Computed values

Au3Pt3Mg2 (space group Pmmm) / DFT (r2SCAN) / mean Bader charge (Mg) 1.66 e / mean Bader charge (Pt) -0.65 e / mean Bader charge (Au) -0.45 e
AuPd3Fe2 (space group P4/mmm) / DFT (r2SCAN) / site moments (Fe) 3.32 μB
LaGe3 (space group R-3m) / DFT (r2SCAN) / absorption of a small sphere in water (400 to 700 nm) 13 μm²/μm³ / absorption of a small sphere in water (700 to 1350 nm) 3.7 μm²/μm³
NdMg3 (space group Fm-3m) / DFT (r2SCAN) / bulk modulus 41 GPa
C16H13NO3 (space group P-1) / r²SCAN+rVV10 / energy above hull 181 meV/atom / cohesive energy 5.26 eV/atom / density 1.51 g/cm³
AgPt5Sc4 (space group P4/mmm) / DFT (r2SCAN) / permittivity at 633 nm (ε1) -1.7 / permittivity at 633 nm (ε2) 11
Sr4SbBr5 (space group Immm), 121Sb Mössbauer parameters / r²SCAN+rVV10 / isomer shift against InSb (Sb) 1.67 mm/s / quadrupole coupling (Sb) -3.11 mm/s / field gradient Vzz (Sb) 7.09 ×10²¹ V/m² / field gradient's asymmetry (Sb) 0.43
MoTa2B2 (space group P4/mbm) / DFT (r2SCAN) / nearest neighbours (B–B) 1.88 Å / nearest neighbours (Ta–B) 2.43 Å / nearest neighbours (Mo–B) 2.47 Å